Simulation summary

r2SCAN on HSE06 geometries run on monoclinic zirconium(IV) oxide [P2₁/c, monoclinic], Hᵢ-Nb_Zr, charge +1, spin 1/2, about C1 symmetry, nucleus: O with 1 Nb at 2.15 Å and 3 Zr at 2.17 to 2.28 Å, 2.15 Å from the atom with the most spin (remark: in a test radical the isotropic part was over 25% off the all-electron value) finished: isotropic ¹⁷O hyperfine coupling a = -3.32 MHz, axial ¹⁷O hyperfine coupling b (A∥ = a + 2b) = -3.05 MHz
optB88-vdW//rev-vdW-DF2 run on reaction (CH₃)₃CNH₂* → CH₃C(CH₂)(CH₃)NH₂* + H* on Ru(0001) precovered with 1.3 DMPD per nm², 1.59 nm² cell, dmpd: 2,4-dimethylpentadienyl (remark: the same calculation in rev-vdW-DF2 missed its lab check on clean surfaces' barriers) finished: activation barrier from the adsorbed reactant = 0.82 eV
r²SCAN run on a-In–Ga–Zn–O with cation ratio In:Ga:Zn = 2:1:3, O atom (bonded to 2 In, 1 Ga and 1 Zn; 2.75 Å from the defect) at an O vacancy holding one H (charge -1; as H on metal; the missing O was bonded to 2 In and 1 Ga; nearest metals Ga at 2.0 Å, In at 2.4 Å, In at 2.4 Å, Zn at 3.1 Å and Ga at 3.1 Å) (remark: not checked against measurements; a learned potential made the glass; it may ionize in a larger cell; metals trap two of the electrons, and in HSE06 such forms are almost never as stable as charge +1; includes a lasting rearrangement of the glass; without the cell's charged background, about 0.2 eV higher per unit of positive charge; with the core hole its sign may differ) finished: initial-state O 1s binding-energy shift (relative to its element's mean in the defect-free film) = -0.35 eV, initial-state O 1s binding-energy shift (relative to the same atom without the defect) = 0.15 eV
PBEsol on r2SCAN+rVV10 geometries run on unsupported 6-cation-layer ZrO₂ (1̄11) slab cleaved from the monoclinic P21/c phase, both faces carrying 2 H₂O each, La-doped (2 La for Zr, 1 V_O) per 44 Å² cell, dopants in the outermost cation plane (remark: the same calculation in r2SCAN+rVV10 missed its lab check; includes a lasting rearrangement of the host) finished: segregation energy from the film's middle (negative if favorable) = -1.042 eV per La
r2SCAN with HSE06 band edges + a polaron self-interaction correction run on MgZn₃Se₄ [P4̄3m, cubic], point defect Li_Zn, atomically ordered alloy (remark: may be too deep; the host's gap may be too narrow; this method missed its lab check) finished: transition level above valence band (0/-1) = 0.40 eV, transition level below conduction band (0/-1) = 2.24 eV
r2SCAN+rVV10 run on amorphous SrTiO3, reaction Ti-O + H2 → Ti-H + H-O of one molecule with one Ti-O bond, at one 1.8 Å bond picked as typical, with the attacked Ti bonded to 4 O, and the leaving O to 1 Ti and 4 Sr at angles of 83°, 86°, 106° and 120° to the bond (remark: barely checked against measurements; a learned potential made the glass; other bonds change too; probably about 0.2 eV too low, to judge by coupled cluster on molecules; the search is unsure in glasses with a metal; reducing the cations instead may be far more favourable; the attacked bond doesn't fully break) finished: transition-state energy (relative to the free gas and the empty glass) = 1.75 eV, activation barrier (from the molecule's lowest state beside the bond) = 1.90 eV
rev-vdW-DF2 run on bare W(110), ordered monolayer of the amine C6H7N (R-NH2 → RNH2*, R = phenyl), 3.54 molecules per nm², 1 per cell (remark: this kind of calculation missed its lab check; such tilts were far too large; a ring has leant over, and binds through its carbons) finished: tilt of the tails from the surface normal = 62 degrees
RPBE on rescaled r2SCAN geometries run on niobium(III) nitride [P6̄m2, hexagonal], bound Cl–vacancy pair, with the vacancy on the Nb site,, Cl coordinated by 6 N and 8 Nb, vacancy formation energy included, Cl from HCl releasing H₂, removed Nb referenced to elemental Nb (remark: not checked against measurements) finished: solution energy (without zero-point energy) = 7.49 eV, solution energy (with zero-point energy from r2SCAN) = 7.49 eV
DD-r2SCAN run on C [Fd-3m], Mg on C's site next to O on C's site, in its lowest form at each charge finished: lowest principal value of the elastic dipole (positive if it expands the crystal) (charge -1, Fermi level at the valence band top) = 23.8 eV, middle principal value of the elastic dipole (positive if it expands the crystal) (charge -1, Fermi level at the valence band top) = 30.8 eV, highest principal value of the elastic dipole (positive if it expands the crystal) (charge -1, Fermi level at the valence band top) = 53.6 eV
PBEsol on HSE06 geometries run on wurtzite GaN [P63mc], Ca on Ga's site next to interstitial H, charge +1, spin 1/2, about C1 symmetry, nucleus: Ga with 4 N at 1.93 to 1.95 Å, 4.69 Å from the atom with the most spin finished: net spin on the atom (in its Voronoi cell) = 0.003 electrons
r²SCAN run on polar orthorhombic (Pca21) HfO2 with La on 3.12% of the cation sites, Y on 3.12% of the cation sites and compensating vacancies on 1.56% of the O sites, stress-free, one quasi-random Hf30LaYO63 cell, single domain, axis 1 the long one and 3 along the polarization as counted from fluorite (remark: not checked against measurements) finished: elastic constant C44 = 91 GPa, elastic constant C55 = 84 GPa, elastic constant C66 = 121 GPa
binary-encounter-Bethe (BEB) theory on G0W0 levels//ωB97X-D3(BJ) run on gaseous GaBr3(py), name: tribromo(pyridine)gallium (remark: not checked against measurements) finished: total electron-impact ionization cross section at 10 eV = 0.0194 Å², total electron-impact ionization cross section at 12 eV = 1.92 Å², total electron-impact ionization cross section at 15 eV = 6.08 Å², total electron-impact ionization cross section at 20 eV = 12.5 Å², total electron-impact ionization cross section at 30 eV = 21.0 Å², total electron-impact ionization cross section at 50 eV = 27.3 Å²
ωB97X-D3(BJ) run on the reactant complex of the gas-phase ligand exchange HfH2(CH3O)2 + BH3 → HfH3(CH3O) + BH2OCH3, singlet finished: H-B Mayer bond order (additional bond between the two reactants) = 0.74, total Hirshfeld charge on the first reactant's atoms = 0.19 e
rev-vdW-DF2 run on α-cristobalite SiO2(101) with 4.9 single silanols per nm², band of the symmetric C-H stretch of CH3 bonded to N (2 modes per cell) at the reacting site after the step O-HfCl3* + Me2NNH2 → O-HfCl2(NHNMe2)* + HCl (earlier: HfCl4 binds at O-H and loses Cl as HCl), 1.6 nm² cell (remark: not checked against measurements; the product may have lower forms) finished: infrared intensity (per cell, field normal to the surface) = 32 km/mol
LC-ωPBE-D3(BJ)/SMD//B3LYP-D4 run on Ge–O bond cleavage in Ge(OH)₃-OGe(OH)₃ (a cluster model of GeO₂) by HF₂⁻ in aqueous solution, no further explicit solvent waters, etchant at 1 M, associative pathway (remark: this method missed its lab check; the vibrations don't confirm a saddle; with so few waters the separated reactants lie too high, so the etchant seems too reactive) finished: Gibbs energy of the second transition state relative to the separated reactants (Ge-O breaks and H transfer, 25 °C) = 22.6 kJ/mol
HISS run on N vacancy close to the GaN(11̄00)/Si₃N₄ interface, 4.1 Å deep in amorphous Si₃N₄ from interface 2, site coordinated to 3 Si, EF = 0 measured from the GaN VBM, molecular N₂ reference (remark: one site in one model; not checked against measurements) finished: formation energy (charge +1) = 0.34 eV, formation energy (charge 0) = 4.57 eV, formation energy (charge -1) = 8.83 eV